First-principles data

MACE-MPA-0 (machine-learned potential) predicts that the In_Sn defect in Ba2TiSnO6 [Fm-3m] (1 in 4) has a substitution energy E_sub of 1.09 eV.
DFT (PBEsol) gives the Ta_Mo defect in MoRu2Al [Fm-3m] (1 in 8) a substitution energy E_sub of -1.67 eV.
PW91 predicts that N substituting for O (3-fold site) in InGaO3 [P63/mmc] (1 in 18) (remark: doubtful: it includes the strain energy of another functional's geometry) has a substitution energy E_sub of 3.82 eV.
DFT-LDA gives B substituting for C (site 4 of 5) in GeC [P3m1] (1 in 20) (remark: doubtful: it includes the strain energy of another functional's geometry) a substitution energy E_sub of 0.73 eV.
DFT (PBEsol) gives the Zn_Ga defect in ordered Al0.75Ga0.25N [Pm-3m] (1 in 4) a substitution energy E_sub of 1.68 eV.
r2SCAN+D3(BJ) gives the In_Al defect (4-fold site) in SrAl4 [I4/mmm] (1 in 20) (remark: doubtful: it includes the strain energy of another functional's geometry) a substitution energy E_sub of -0.09 eV.
DFT (PBEsol) predicts that the Mg_As defect in K2As2SnS6 [P-3] (1 in 6) has a substitution energy E_sub of -0.82 eV.
DFT (PBEsol) predicts that the Hf_Ti defect in Sr2TiNbO6 [P4/mmm] (1 in 4) (remark: doubtful: the cell's symmetry or starting geometry may have kept it from a lower structure) has a substitution energy E_sub of -0.23 eV.
PBE+D3(BJ) predicts that the P_Bi defect (site 6 of 6) in ordered Ga0.5Al0.5Bi [P1] (1 in 12) (remark: doubtful: it includes the strain energy of another functional's geometry) has a substitution energy E_sub of -0.81 eV.
r2SCAN+rVV10 gives the As_Se defect (site 3 of 3) in ordered TiSe1.5Te0.5 [P3m1] (1 in 12) (remark: doubtful: it includes the strain energy of another functional's geometry) a substitution energy E_sub of 1.54 eV.
MACE-MPA-0 (machine-learned potential) predicts that the Br_S defect in a sheet of HfS2 (1 in 24) has a substitution energy E_sub of -0.26 eV.
DFT (PBE) gives C substituting for B in AlB2-type MnB2 [P6/mmm] (1 in 16) a substitution energy E_sub of 1.85 eV.